PBEsol on rescaled r2SCAN geometries gives an unsupported (10-10) film with a thickness of 1.94 nm, made of Al-Ir compound Al<sub>3</sub>Ir in No. 194 (16 atomic layers thick, Al-terminated top and bottom, current in the [1-210] direction at 300 K) (remark: not checked against measurements; partly reconstructed from the ideal cut) a ballistic conductance per width G/W at -0.2 eV relative to the Fermi level of 11.5 G₀/nm, a ballistic conductance per width G/W at -0.1 eV relative to the Fermi level of 10.2 G₀/nm, a ballistic conductance per width G/W at +0.1 eV relative to the Fermi level of 8.97 G₀/nm and a ballistic conductance per width G/W at +0.2 eV relative to the Fermi level of 7.97 G₀/nm.
PBEsol on rescaled r2SCAN geometries predicts that an unsupported (111) film with a thickness of 1.91 nm, made of tantalum nitride TaN in No. 225 (15 atomic layers thick, Ta-terminated top and bottom, current in the [1-21] direction at 300 K) (remark: not checked against measurements) has a ballistic-limit G/W of 23.0 G₀/nm, a ballistic conductance normalised to cross-sectional area of 0.941 ×10¹⁵ S/m², a ballistic G/A as a fraction of the bulk value of 0.562 and a (σ/τ)/(σ/τ)_bulk at equal constant τ of 0.380.
CCSD(T)//ωB97X-D3(BJ) predicts that the bimolecular gas-phase exchange SiF<sub>4</sub> + GeH<sub>4</sub> → SiHF<sub>3</sub> + GeH<sub>3</sub>F (remark: not checked against measurements) has a heat of reaction ΔH at 298 K of 96.7 kJ mol⁻¹.
r2SCAN with HSE06 band edges predicts that the O<sub>i</sub> defect in ordered Mg<sub>0.125</sub>Zn<sub>0.875</sub>Se in No. 216 (alloy with an ordered atomic arrangement) (remark: a lower state may be missing; the host's gap may be too narrow) has a (0/−2) thermodynamic transition level above the valence band edge of 1.62 eV and a (0/−2) thermodynamic transition level below the conduction band edge of 0.88 eV.
rev-vdW-DF2//r2SCAN+rVV10 gives the etch step NF3(g) → F (on 1 Si) + NF2 (on 1 Ge) (NF3 breaking its N-F bond) on bare Si<sub>0.5</sub>Ge<sub>0.5</sub>(100) with buckled dimers (p(2×2)) (supercell cross-section 1.22 nm²) (remark: not checked against measurements; one random arrangement of the alloy) a reactant adsorption energy (negative if bound) of -0.18 eV and an energy of reaction (infinitely separated reactants to product) of -3.73 eV.
ωB97M-V//ωB97X-D3(BJ) gives gaseous Ti(CH3NCH2)(N(CH3)2)Cl2 a multiplicity of the electronic ground state of 2.
RPBE at r2SCAN's lattice gives As on B's site next to C on As's site in cubic BAs in F-43m (charge -1, C3v symmetry, local vibrational mode: the 3rd highest of 4, in a phonon gap) (remark: its lab check passed, but had no case like this; the cell may be too small; may depend on the cell's size and k-points) a harm. freq. of 426 cm-1.
rev-vdW-DF2 gives the band of the antisymmetric C-H stretch of CH3 bonded to Si (6 modes per cell) at the reacting site after the step O-H* + SiMe3(NMe2) → O-SiMe3* + HNMe2 on (OH + H)/AlN(10-10) at full coverage (one OH atop each surface Al, one H atop each surface N) (supercell cross-section 0.9 nm²) (remark: not checked against measurements; the product may have lower forms) an infrared intensity per cell for polarization perpendicular to the surface of 20 km/mol.
r2SCAN on r2SCAN+rVV10 geometries predicts that a Hf atom (bonded to 4 N, and to O of the surface) of intact adsorbed Hf(NMe2)4 on bare hexagonal La<sub>2</sub>O<sub>3</sub>(0001) surface (coverage = 0.83/nm2) has a Bader charge on Hf in the ground state of 2.41 e.
PW6B95-D3(BJ)//ωB97X-D3(BJ) gives the gas-phase reaction Hf(CH3O)3Cp + SiH(OSiH3)3 → Hf(Si(OSiH3)3)(CH3O)3 + CpH (second reactant: a molecular model of a hydride; surface modeled: silica) (remark: not checked against measurements) a heat of reaction ΔH at 298 K of 176.4 kJ mol⁻¹.
ωB97X-D3(BJ) gives the transition state of the gas-phase ligand exchange Ir(CH2CHCHCH2)Cp + Al(CH3)3 → Ir(CH2CHCHCH2)(CH3) + Al(CH3)2Cp (S = 0 pathway, step 2 of 2) an iridium–carbon distance for the bond that the reaction cleaves of 2.30 angstrom, a Mayer bond order (MBO) of the Ir–C bond cleaved during the reaction of 0.49, an aluminum–carbon distance for the bond that the reaction cleaves of 2.28 angstrom, a Mayer bond order (MBO) of the Al–C bond cleaved during the reaction of 0.53, a d(Ir–C) for the bond formed by the reaction of 2.19 angstrom and a Mayer bond index of the Ir-C bond that the reaction creates of 0.55.
r2SCAN+rVV10 predicts that P21/c HfO<sub>2</sub> with 3.12% of the cations replaced by Si and 3.12% by Ce (relaxed lattice parameters and positions (zero stress), one Hf<sub>30</sub>SiCeO<sub>64</sub> SQS, no configurational averaging) (remark: not checked against measurements) has a mean optical dielectric constant of 4.59.
rev-vdW-DF2 predicts that H<sub>2</sub>O adsorbed on ethylbenzene-precovered Ru(10-15) (1.8 PhEt/nm²) (1.69 nm² cell, PhEt: ethylbenzene) has a minimum bond length from adsorbed-species oxygen to surface ruthenium of 2.32 angstrom and an O–H bond length in the adsorbate of 0.99 angstrom.
optB86b-vdW on r2SCAN geometries gives interstitial Li (Li<sub>i</sub>) diffusion in iridium oxide IrO<sub>2</sub> in No. 136 (remark: not checked against measurements) an E<sub>m</sub> along [001] of 0.20 eV, a barrier to long-range 3D migration of 2.00 eV and a transition-state solution energy of Li, highest saddle, vs. elemental bulk Li of -1.08 eV.
ωB97M-V//ωB97X-D3(BJ) gives gaseous TaOBr (name: bromooxotantalum) (remark: not checked against measurements; a ground state's spin is unsure; lacks much of the ion's spin-orbit lowering) an adiabatic electron affinity of 1.96 eV.
ωB97M-V//ωB97X-D3(BJ) gives the gas-phase insertion Sn(CH3)4 + SiCl2 → Sn(SiCl2CH3)(CH3)3 a heat of reaction ΔH at 298 K of -184.5 kJ mol⁻¹, a reaction Gibbs energy Δ<sub>r</sub>G at 100 °C and 1 bar of -126.5 kJ mol⁻¹, a reaction Gibbs energy Δ<sub>r</sub>G at 200 °C and 1 bar of -110.1 kJ mol⁻¹, a reaction Gibbs energy Δ<sub>r</sub>G at 300 °C and 1 bar of -93.7 kJ mol⁻¹ and a reaction Gibbs energy Δ<sub>r</sub>G at 400 °C and 1 bar of -77.3 kJ mol⁻¹.
HSE06 gives H_i close to the Si(001)–HfSiO<sub>4</sub> boundary (7.9 Å from interface 2 into the Si, lower (001) Si face in contact with HfSiO<sub>4</sub>, 2×Si bonds for Q = +1, 1×Si bonds for Q = -1) (remark: one site in one model; shallow levels aren't counted) a thermodynamically stable charge state with the Fermi level at the Si valence band maximum of 1 e and a thermodynamically stable charge state for E<sub>F</sub> at the Si CBM of -1 e.
r2SCAN on HSE06 geometries predicts that Ga on Al's site next to N on O's site in α-Al2O3 in R-3c (charge 0, spin 1/2, about C1 symmetry, nucleus: Ga with 1 N at 1.89 Å and 5 O at 1.90 to 2.09 Å, part of the defect, 1.89 Å from the atom with the most spin) has an e²qQ/h for ⁶⁹Ga of -24.2 MHz and a net unpaired spin inside the atomic Voronoi polyhedron of 0.001 electrons.
ωB97X-D3(BJ) predicts that the Ti(NH<sub>2</sub>)Br<sub>3</sub> + NH<sub>3</sub> → Ti(NH<sub>2</sub>)<sub>2</sub>Br<sub>2</sub> + HBr protolysis transition state in the gas phase (singlet reaction channel) has an unsigned imaginary frequency ν<sub>i</sub> of 541 cm-1 and a sum of Hirshfeld atomic charges Σq over the fragment from reactant 1 of -0.11 e.
r²SCAN predicts that an ordered alloy with Al substituting for 1 of 8 In atoms in indium phosphide InP in No. 216 (In<sub>7</sub>AlP<sub>8</sub> (F-43m), uncharged cell, pure shear stress on (111) along [11-2], other stresses zero) has a ΔV/V<sub>0</sub> at shear strain γ = 42% of -6.2 % and a ΔV/V<sub>0</sub> at shear strain γ = 45.5% of -7.4 %.
HSE06 predicts that the Re<sub>Ti</sub> defect in rutile TiO<sub>2</sub> in No. 136 (spin magnetic moments of 3 and 4 μB in charge states 0 and -1, respectively) (remark: the spin is unsure; depends on the cell's size; the host also self-traps holes; such energies were too low in their lab check) has a vertical photoluminescence energy for hole capture at charge -1 of 2.22 eV.
HSE06 on r2SCAN geometries predicts that zirconium interstitial in amorphous Si<sub>3</sub>N<sub>4</sub> (q = 0 e, averaged over the simulation cells) (remark: not checked against measurements; a learned potential made the glass; an electronic state is unsure; the guest binds to a flaw of the glass in some cells; a lower path may be missing) has an activation barrier for moving 10 Å from the ground-state site of 5.42 eV.
r²SCAN gives an Ir atom dissolved interstitially in amorphous SiBCN with 8% H content (most stable site in each amorphous cell, cell-averaged) (remark: not checked against measurements; the glass is a bond-switching model; the guest binds to a flaw of the glass in some cells; an electronic state is unsure; a charge between them is left out, as it didn't stay on the guest) a (+1/−1) thermodynamic transition level above the valence band edge of 0.98 eV.
BEEF-vdW on rev-vdW-DF2 geometries gives an ordered monolayer of the amine C8H19N (R-NH2 → RNH2*, R = octyl) on clean Rh(111) single-crystal surface (molecules packed at 4.02 per nm², 1 to a cell) (remark: not checked against measurements) a grafting energy per molecule from the vapour onto the ungrafted surface (favourable when negative) of -1.13 eV and a work function Φ of the uncoated substrate of 5.35 eV.